Si vacancy near the interface of SiO2 on the polar faces of 4H-SiC (model 3), 0.6 Å into the 4H-SiC from interface 1, the Si face, (0001), of 4H-SiC against SiO2, at a site bonded to 3 C + 1 O
functional: r2SCAN
remark: one site in one model; the defect moves or rebonds away from this site; includes a wider rearrangement of the stack; the same calculation in HSE06 missed its lab check
ε(0/-2) − E_VBM, 4H-SiC: 1.69 eV

near-interface carbon interstitial in Al2O3/4H-SiC(0001), 1.7 Å into the 4H-SiC from interface 2, the C face, (000-1), of 4H-SiC against Al2O3, bonded to 2 C at charge +2, bonded to 2 C + 1 Si at charge -2
functional: r2SCAN
remark: one site in one model; a metastable level in HSE06; includes a wider rearrangement of the stack; the defect moves or rebonds away from this site; not converged with the cell's size; the same calculation in HSE06 missed its lab check
ε(+2/+1) − E_VBM, 4H-SiC: 1.23 eV
ε(+1/0) − E_VBM, 4H-SiC: 0.28 eV